DFT results

Compound	Symmetry	System	Method	Result
trigonal Mg3Bi2	-	-	PET-OMAD-S (machine-learned potential)	min. optical phonon freq. at Γ (imag. as negative) 55.14 cm-1
Ca1 Hf1 S3	P3m1	-	PBEsol	min. optical phonon freq. at Γ (imag. as negative) 101.5 cm-1
Ba2 O6 Pb1 Zr1	P4/mmm	-	PBEsol	min. optical phonon freq. at Γ (imag. as negative) 69.04 cm-1
rutile GeO2	P42/mnm	-	r2SCAN	min. optical phonon freq. at Γ (imag. as negative) 166.1 cm-1
W3MoS8	P-6m2	-	PBE+D3(BJ)	min. optical phonon freq. at Γ (imag. as negative) 20.45 cm-1; ε∞ (isotropic average) 11.92
AlB2-type ZrB2	-	-	PW91	min. optical phonon freq. at Γ (imag. as negative) 442.8 cm-1
Mg1 O3 Zn2	I-4m2	+2.4% biaxial strain in the (001) plane, other dimensions held	rigid-ion Morse (force field)	min. optical phonon freq. at Γ (imag. as negative) 144.5 cm-1
B1 P2 Sb1	P3m1	-	PET-OMat-S (machine-learned potential)	min. optical phonon freq. at Γ (imag. as negative) 76.61 cm-1
HgZnSTe	P-4m2	-	PBE+D3(BJ)	min. optical phonon freq. at Γ (imag. as negative) -156.8 cm-1
wurtzite InAs	P63mc	+1% biaxial strain in the (0001) plane, other dimensions held	PBEsol	min. optical phonon freq. at Γ (imag. as negative) 39.11 cm-1
Ge1 Mg2 O6 Sn1	R3	-	revPBE+D3(BJ)	min. optical phonon freq. at Γ (imag. as negative) 170.0 cm-1
Ga-I	-	-4.5% biaxial strain in the (001) plane	PET-OMAD-S (machine-learned potential)	min. optical phonon freq. at Γ (imag. as negative) 76.57 cm-1